Task: estimate the BLYP result for tetragonal V₈Ni in I4/mmm, tetragonal (remark: doubtful: it includes the strain energy of another functional's geometry).
Answer: formation energy -0.05 eV per atom

Task: estimate the SevenNet-l3i5 (machine-learned potential) result for Ca2Ge3O8 in C2/m.
Answer: formation energy -2.16 eV per atom